Calculated properties

Task: estimate the DFT (r2SCAN) result for AgPbSbS<sub>3</sub> in P2<sub>1</sub>/c.
Answer: m<sub>e</sub>* (10° from [101]) 0.34 m0, effective electron mass at 23° to the a direction 0.59 m0 and electron effective mass along [010] 0.66 m0